Computed values

Within DFT (PBE), AuMgCa (Pnma) is found to have a rigidity modulus of 20 GPa and a Young's modulus of 53 GPa. Within r2SCAN meta-GGA, PbBa (Cmcm) is found to have a rigidity modulus of 15 GPa and a Young's modulus of 39 GPa. Within r2SCAN meta-GGA, BeVSi (P6_3/mmc) is found to have a rigidity modulus of 99 GPa and a Young's modulus of 248 GPa. Within r2SCAN meta-GGA, Al2SiCN2 (Cmc2_1) is found to have a rigidity modulus of 148 GPa and a Young's modulus of 360 GPa. Within r2SCAN+rVV10, CuMnO4H2 (Pm) is found to have a rigidity modulus of 70 GPa and a Young's modulus of 178 GPa. Within DFT (PBE), VNbO2 (R-3m) is found to have a rigidity modulus of 143 GPa and a Young's modulus of 358 GPa. Within r2SCAN meta-GGA, Ga3Pt2 (P-3m1) is found to have a rigidity modulus of 46 GPa and a Young's modulus of 124 GPa. Within r2SCAN+rVV10, SrPd2Zn2 (I4/mmm) is found to have a rigidity modulus of 25 GPa and a Young's modulus of 69 GPa. B7C10N3 (P-4m2) was studied in r2SCAN meta-GGA, where its rigidity modulus equals 360.8 GPa and its Young's modulus equals 815 GPa. Within r2SCAN meta-GGA, Mg2LaSi2 (P4/mmm) is found to have a rigidity modulus of 54 GPa and a Young's modulus of 128 GPa. Sc3Ni2B2N3 (I4/mmm) was studied in r2SCAN meta-GGA, where its rigidity modulus equals 125 GPa and its Young's modulus equals 314 GPa. α-Al11La3 was studied in DFT (PBE), where its rigidity modulus equals 47 GPa and its Young's modulus equals 115 GPa.